When Cr-site W (12-fold site) in cubic Cr23C6 (Fm-3m) (1 of 23 replaced) is calculated with MS0, the substitution energy is 0.62 eV.

When a (110)-oriented surface of orthorhombic HgGeSe (Pmn21) (6.6 Å thin film) is calculated with DFT-LDA, the ionization potential is 4.78 eV.